Simulation summary

| Compound | Space group | Case | Functional | Mean distance to the nearest neighbour [Å] | Distance between the film's outermost nuclei [Å] | Shortest distance between two atoms [Å] |
|---|---|---|---|---|---|---|
| trigonal TaMoCN(11-20) surface | P3m1, No. 156 | 4.4 Å thick | DFT (PBE) | 2.101 | 2.832 | 2.075 |